Crystal, Case, Theory, Remark, Result
bare NiAl(110), "tetrakis(dimethylamido)hafnium adsorbed on a full inhibitor layer of butanethiol (bound by BuSH → C4H9S* + ½ H2; 6.5 per nm²), less one molecule per cell,, 0.92 nm² cell", transition-state theory on optB88-vdW//r²SCAN+rVV10, not checked against measurements; the reference layer relaxed to a lower form; with estimated vibrations, "Arrhenius Ea for molecular desorption at 250 °C 1.01 eV; log10[k_des,mol (s⁻¹)] at 150 °C 7.0; log10[k_des,mol (s⁻¹)] at 250 °C 9.4; log10[k_des,mol (s⁻¹)] at 350 °C 10.9"
clean (0001) surface of cobalt, "reaction C4H10O3P* + H2O → BuPO3H2 + OH* at a full inhibitor layer of butylphosphonic acid (bound by BuPO3H2 → PC4H10O3* + ½ H2; 5.4 per nm²), 1.47 nm² slab cell, gas phase at 10 Pa", transition-state theory on r²SCAN+rVV10, this method missed its lab check on layers' densities and losses; a structure isn't fully relaxed, kB T² d ln k_des/dT for the gaseous product at 250 °C 1.27 eV; log10 A (s⁻¹) for desorption of the gaseous product at 250 °C 22.1; log10 of the rate coefficient for desorption of the gaseous product in s⁻¹ at 250 °C 9.9
clean (110) surface of tungsten, "reaction C7H18NO2Si* → C3H8N* + C4H10O2Si* at a full inhibitor layer of (3-aminopropyl)triethoxysilane (bound by APTES → SiC7H18NO2* + C2H5O*; 1.3 per nm²), A = 1.48 nm² per cell", optB88-vdW//r²SCAN+rVV10, r2SCAN+rVV10 missed its lab check on layers' densities and losses; the products may lie far above their lowest places, reaction energy to the adsorbed products 0.22 eV
"bare cubic TaN(100), distorted", "tetrakis(dimethylamido)hafnium adsorbed on a full inhibitor layer of ethanol (bound by EtOH → C2H5O* + ½ H2; 7.8 per nm²), less one molecule per cell,, 1.54 nm² cell", r²SCAN+rVV10, not checked against measurements; its electronic state is in doubt; the ideal slab's distortion is peculiar to this cell, "molecular adsorption energy, E(surface + molecule) − E(surface) − E(molecule) -0.67 eV"